Calculated properties

compound, system, functional, remark, segregation energy from the film's middle (negative if favorable) [eV per Al]
free-standing (100) slab of polar orthorhombic (Pca21) ZrO2 with 6 cation layers, "polar axis c, 1×2 cell, bare, 1 Al for Zr and 1 F for O per 51 Å² cell, dopants in the outermost cation layer", r2SCAN+rVV10, this method missed its lab check; the doped film is only metastable; the doped film is only metastable with the dopants in the middle, -1.413